First-principles data

Ba3Yb2Co2N4 (#56)
functional: r2SCAN
atomic volume: 21 Å3/atom

RbBa3O2 (Pmmn)
functional: r2SCAN
atomic volume: 50 Å3/atom

Ba2HgPdO4 (#123)
functional: r2SCAN+rVV10
atomic volume: 19 Å3/atom

V5P9 (#8)
functional: r2SCAN
atomic volume: 13 Å3/atom

CdGaAsSe (#160)
functional: r2SCAN+rVV10
atomic volume: 25 Å3/atom

W6Mo4Tc3Al (#123)
functional: PBEsol
atomic volume: 15 Å3/atom

K2ZnGeSe4 (#121)
functional: r2SCAN
atomic volume: 26 Å3/atom

GaSeCl (Pmn21)
functional: HSE06+D3
atomic volume: 25 Å3/atom

LaNiSn2 (Cmcm)
functional: r2SCAN
atomic volume: 24 Å3/atom

In8As2Se9 (P3)
functional: r2SCAN+rVV10
atomic volume: 32 Å3/atom

Bi4CuSnIr7Se11 (#146)
functional: r2SCAN+rVV10
atomic volume: 20 Å3/atom

BiPt5Se3 (#7)
functional: r2SCAN
atomic volume: 20 Å3/atom

Pt2B (#194)
functional: PBEsol
atomic volume: 13 Å3/atom

LaNi12 (#139)
functional: r2SCAN
atomic volume: 12 Å3/atom

Mg3NiSi2O8 (#166)
functional: r2SCAN+U
atomic volume: 9 Å3/atom

CoBe6 (#148)
functional: r2SCAN
atomic volume: 8 Å3/atom